Calculated properties

According to optB88-vdW//r2SCAN+rVV10, a full inhibitor layer of phenol (bound by phenol → C6H5O* + H*, opening a bond of the surface) on methylated a-SiO₂ (SiOCH model) with 2.8 Si-CH₃ and 1.4 OH per nm² (inhibitor coverage 3.4 nm⁻² (molecules), 1.45 nm² cell) (remark: r2SCAN+rVV10 missed its lab check on layers' densities and losses; one patch of a glass that a learned potential made; the slab may have a lower form; this layer may not form) has a mean ΔE_r per molecule of -0.96 eV.